Calculated properties

crystal & space group & system & theory & result \\
\hline
monoclinic scandium(III) selenide & P2$_1$/m & - & DFT (r2SCAN) & volume 24.8 Å³/atom \\
cubic RhPd$_7$ & Fm$\bar{3}$m & - & PBEsol+DMFT & largest lasting moment of a d shell in the paramagnet 0.334 μB; largest instantaneous moment of a d shell 1.316 μB \\
tetragonal Ti$_5$Se$_4$ & I4/m & Sc$_{\mathrm{Ti}}$ defect (7-fold site), 1/15 substitution & HSEsol & density of states within about 0.4 eV of the Fermi level 0.560 states/eV per atom \\
tetragonal PdNi$_6$ & I4/mmm & Co$_{\mathrm{Ni}}$ defect (site 2 of 3), 1/30 substitution & DFT (r2SCAN) & substitution energy -0.11 eV \\
hexagonal ZrNiGa & P$\bar{6}$2m & Hf$_{\mathrm{Zr}}$ defect, 1/9 substitution & DFT (r2SCAN) & lattice constant a 6.846 Å; lattice constant c 3.438 Å; mean distance from the doped site to its 11 nearest neighbours 2.824 Å; change in volume per atom -0.278 % \\
rhombohedral MgZnSSe & R3m & - & PET-OMAD-S+D3(BJ) (machine-learned potential) & volume 21.8 Å³/atom \\
tetragonal Ca$_5$Se$_4$Te & I4/m & - & DFT-PBEsol & volume 26.4 Å³/atom \\
Pt4AuCu & P4/mmm & (110) surface, 7.8 Å film & DFT (LDA) & work function 5.80 eV \\